First-principles data

monoclinic Fr4Mg2SeS3 in Cm, #8 by r²SCAN → electron effective mass 0.25 m_e
rhombohedral Co2Ag2Cu(11-20) surface in R3m, #160, 8.0 Å film by GGA-PBEsol → surface energy per unit area 1.4 J/m^2
hexagonal PtAu3(11-20) surface in P-6m2, #187, 8.4 Å film by GGA-PBEsol → surface energy per unit area 1.4 J/m^2
monoclinic Mg2Y3Au2AgIn in Cm, #8, Au-site Pd (Pd(Au)), 1 in 6 by GGA-PBEsol → density of electronic states g(E) within roughly 0.4 eV on either side of the Fermi level 0.667 states/eV per atom
monoclinic Al2B3As3Sb2 in C2, #5, Al-site Sn (Sn(Al)) (site 2 of 2), 1 in 10 by LDA (remark: doubtful: it includes the strain energy of another functional's geometry) → substitution energy 1.7 eV
FeCo5Ni2 in I4/mmm, (100) surface, 3.5 Å film by HSE → calculated band-gap energy 0.0 eV
pavonite (AgBi3S5), Bi-site Cd (Cd(Bi)) (site 1 of 3), 1 in 18 by r²SCAN → unit-cell edge length a 13.46 Å, unit-cell parameter b 4.021 Å, c-axis lattice parameter 16.53 Å, avg. dopant–NN distance (6 neighbors) 2.761 Å, relative change in volume per atom -1.455 %
rhombohedral In2TeSe in R-3m, #166, Se-site P (P(Se)), 1 in 7 by GGA-PBEsol → substitution energy 0.6 eV
trigonal Hf2SnS6 in P-31m, #162, atomically thin sheet, 1 layer by rVV10 → calculated direct band gap 1.190 eV
hexagonal Nb4AuSiC2 in P-6m2, #187 by r²SCAN → unit-cell edge length a 3.220 Å, c-axis lattice parameter 12.92 Å
Zr4IrPt7Ag4 in Immm, middle pair by MS-B86bl (remark: doubtful: it includes the strain energy of another functional's geometry) → pairwise interaction energy ΔE_int (positive = repulsive) 0.021 eV
MnFe6CoB4 in Cmm2, neutral Fe vacancy (next to 4 B, 10 Fe and 1 Mn), 36-atom cell, from the pure elements by HSE (remark: doubtful: it includes the strain energy of another functional's geometry) → E_form 2.0 eV